Relaxed structures from a DFT study of an α-In2Se3-type monolayer of In2S3; at +1% biaxial strain

They can include metastable forms, forms that only their symmetry keeps from distorting, and reference structures, such as a clean host or a free molecule. Many lattices were held, and may come from another functional.

A free-standing sheet (2 In and 3 S atoms), relaxed in r2SCAN+rVV10:
5
Lattice="3.3847 -1.9542 0 3.3847 1.9542 0 0 0 21" pbc="T T F"
S 5.51 -0.008 7.52
In 0.988 -0.048 8.685
S 2.841 0.184 10.5
In 5.5 -0.05 12.315
S 0.956 -0.078 13.48

A free-standing sheet (2 In and 3 S atoms), relaxed in r2SCAN+rVV10 while held at one point of the path of reversal:
5
Lattice="3.3847 -1.9542 0 3.3847 1.9542 0 0 0 21" pbc="T T F"
S 5.51 -0.008 7.525
In 0.987 -0.048 8.69
S 2.84 0.182 10.505
In 5.5 -0.05 12.319
S 0.957 -0.076 13.485

A free-standing sheet (2 In and 3 S atoms), relaxed in r2SCAN:
5
Lattice="3.4014 -1.9638 0 3.4014 1.9638 0 0 0 21" pbc="T T F"
S 5.557 0.011 7.515
In 1.01 -0.033 8.67
S 2.828 0.2 10.5
In 5.523 -0.073 12.33
S 0.955 -0.105 13.485

A free-standing sheet (2 In and 3 S atoms), relaxed in r2SCAN while held at one point of the path of reversal:
5
Lattice="3.4014 -1.9638 0 3.4014 1.9638 0 0 0 21" pbc="T T F"
S 5.557 0.012 7.52
In 1.01 -0.033 8.675
S 2.828 0.199 10.505
In 5.523 -0.073 12.334
S 0.955 -0.104 13.49

A free-standing sheet (2 In and 3 S atoms), relaxed in PBEsol:
5
Lattice="3.3769 -1.9497 0 3.3769 1.9497 0 0 0 21" pbc="T T F"
S 5.49 -0.018 7.532
In 0.978 -0.058 8.703
S 2.839 0.181 10.5
In 5.492 -0.038 12.297
S 0.96 -0.067 13.468

A free-standing sheet (2 In and 3 S atoms), relaxed in PBEsol while held at one point of the path of reversal:
5
Lattice="3.3769 -1.9497 0 3.3769 1.9497 0 0 0 21" pbc="T T F"
S 5.49 -0.018 7.537
In 0.977 -0.059 8.708
S 2.839 0.18 10.505
In 5.493 -0.037 12.302
S 0.96 -0.066 13.472

A free-standing sheet (2 In and 3 S atoms), relaxed in LDA:
5
Lattice="3.3459 -1.9317 0 3.3459 1.9317 0 0 0 21" pbc="T T F"
S 5.431 -0.024 7.556
In 0.962 -0.06 8.723
S 2.83 0.169 10.5
In 5.44 -0.03 12.277
S 0.952 -0.056 13.444

A free-standing sheet (2 In and 3 S atoms), relaxed in LDA while held at one point of the path of reversal:
5
Lattice="3.3459 -1.9317 0 3.3459 1.9317 0 0 0 21" pbc="T T F"
S 5.431 -0.024 7.561
In 0.961 -0.061 8.728
S 2.83 0.169 10.505
In 5.441 -0.029 12.281
S 0.952 -0.054 13.448
